{"compound": "H2O2 on dehydrated amorphous SiO2 with strained, exposed Si and 1.4 free OH/nm²", "system": "coverage 0.69 × 10¹⁴ cm⁻², molecular state", "method": "r2SCAN+rVV10", "remark": "one small patch, and a learned potential made the glass; the surface is metastable, as it has a lower form", "deformation energy of the surface [eV]": 1.28, "deformation energy of the adsorbate [eV]": 0.13, "interaction energy of the deformed adsorbate and surface [eV]": -2.55, "nonlocal dispersion term of the adsorption energy [eV]": -0.14, "zero-point energy change on adsorption [eV]": 0.09, "highest harmonic wavenumber of the adsorbate [cm-1]": 3284}
{"compound": "OH adsorbed on Si0.5Ge0.5(100), with OH on each dimer's Si and H on its Ge, on alternate sides of the row", "system": "coverage 0.82 × 10¹⁴ cm⁻², molecular state", "method": "r2SCAN+rVV10", "remark": "one random arrangement of the alloy; a bond of the surface opens", "deformation energy of the surface [eV]": 2.64, "deformation energy of the adsorbate [eV]": 0.01, "interaction energy of the deformed adsorbate and surface [eV]": -5.79, "nonlocal dispersion term of the adsorption energy [eV]": -0.11, "zero-point energy change on adsorption [eV]": 0.14, "highest harmonic wavenumber of the adsorbate [cm-1]": 3813}